1. C3GeSi7Sn (Cm, No. 8), (001) biaxial strain, ε = -4.5%: r2SCAN calculated band gap 0.00 eV
2. Ni5Co2SiGe3 (P3m1): r2SCAN calculated band gap 0.00 eV